DFT results

Q: What does r2SCAN give for an O atom (bonded to 1 Ga and 3 Zn; 3.88 Å from the defect) at interstitial H (charge -1; as a hydroxyl; nearest metals Zn at 2.3 Å, Zn at 2.3 Å, Zn at 2.4 Å, Zn at 2.4 Å and Zn at 2.5 Å) in amorphous GaZnO_x (Ga/Zn = 1/5) (remark: not checked against measurements; a learned potential made the glass; it may ionize in a larger cell; metals trap two of the electrons, and in HSE06 such forms are almost never as stable as charge +1; includes a lasting rearrangement of the glass; without the cell's charged background, about 0.2 eV higher per unit of positive charge; with the core hole its sign may differ)?
A: The initial-state O 1s binding-energy shift (relative to its element's mean in the defect-free film) is -0.11 eV and the initial-state O 1s binding-energy shift (relative to the same atom without the defect) is -0.29 eV.